{"formula": "4H-SiC", "sg": "P63mc", "case": "Fe interstitial, 4H polytype, +2 charge state, free-carrier scattering neglected, directionally averaged", "xc": "r2SCAN + T-matrix and Boltzmann transport", "remark": "this method missed its lab check on dopants that give free carriers; the defect's scattering is probably a little low", "number density of defects degrading the 300 K lattice thermal conductivity by 10% [cm^-3]": 6.9e+18, "number density of defects degrading the 300 K lattice thermal conductivity by 50% [cm^-3]": 1e+20}